formula & symmetry & method & result \\
\hline
GeV2O4(OH)2 & Pnma & DFT-r2SCAN & bulk modulus B 131 GPa \\
KIr₈Ga₆Bi₂ & P4/mmm, #123 & DFT-r2SCAN & elastic shear modulus 44 GPa; Young's modulus 112 GPa \\